PBEsol gives the [12̄10]-oriented step edge, as found on vicinal surfaces inclined toward (101̄0), on the (101̄1) face of hexagonal Co (P6₃/mmc) (6-fold coordinated Co atom (cutoff 2.92 Å) on the unreconstructed (202̄1) vicinal surface, monolayer-high steps, 8.0 Å wide terraces with closely spaced top two planes, edge termination second lowest in PBEsol energy, with 6-fold coordinated Co as its least coordinated atom) an outward relaxation perpendicular to the vicinal surface relative to the bulk-terminated position of -0.13 angstrom, a mean bond strain with respect to the bulk crystal of -2.7 %, an occupied d-band center relative to the Fermi level of -2.02 eV and a magnetic moment on the atom of 1.86 Bohr magnetons.

r2SCAN gives the (101̄0) surface of hexagonal B2 Ti1 (P6/mmm) (AlB₂-type, 15.7 Å thick, relaxed p(1×1) cell, d(cut) = 0.87 Å, B termination opposite Ti termination, B side, B at 0.55 Å below the surface-most atom) (remark: r2SCAN probably overstates the clean faces' magnetism) an outward displacement from the ideal bulk position of 0.07 angstrom, an in-plane displacement from the bulk position of 0.00 angstrom, a net Bader charge of 0.28 e and a shortest B-B interatomic distance of 1.608 angstrom.

r2SCAN gives the (110) surface of tetragonal Al1 Ti1 (P4/mmm) (CuAu-type (L1₀) slab, thickness 16.9 Å, relaxed (1×1) cell, fracture between layers 1.41 Å apart, Al termination on one side and Ti on the other, for the topmost Al atom of the Al-terminated surface) (remark: r2SCAN probably overstates the clean faces' magnetism) an outward displacement from the ideal bulk position of -0.09 angstrom, an in-plane displacement from the bulk position of 0.00 angstrom, a net Bader charge of -0.47 e, a shortest Al-Al interatomic distance of 2.71 angstrom and a magnetic moment on the atom of 0.00 Bohr magnetons.

PBEsol predicts that a kink in the {100}-microfaceted close-packed step (A step) on the (111) surface of cubic Pt (Fm3̄m) (kinked (659) surface without reconstruction, kink separation 9.7 Å, terraces of width 9.1 Å, 11-coordinate platinum atom counting bonds up to 3.32 Å) has an outward relaxation perpendicular to the vicinal surface relative to the bulk-terminated position of 0.11 angstrom, a mean bond strain with respect to the bulk crystal of 0.4 % and an occupied d-band center relative to the Fermi level of -3.10 eV.